Calculated properties

We ran r2SCAN+rVV10 on an N atom (in C6H20HfN3O3Zr; bonded to 2 C and Zr; one of 3 alike) of the adsorbed product of the step Hf-O-H* + Zr(NMe2)4 → Hf-O-Zr(NMe2)3* + HNMe2 (earlier: HfCl4 binds at O-H and loses Cl as HCl, then H2O replaces the grafted group's Cl with OH, releasing HCl (three times)) on α-cristobalite SiO2(101) with 4.9 single silanols per nm² (coverage 0.61 per nm²) (remark: the product may have lower forms) and found that its shortest N–C bond length is 1.44 Å, its longest N–C bond length is 1.45 Å, its d_N-Zr is 2.04 Å and its z coordinate relative to the highest non-hydrogen atom of the slab without adsorbate is 2.3 Å.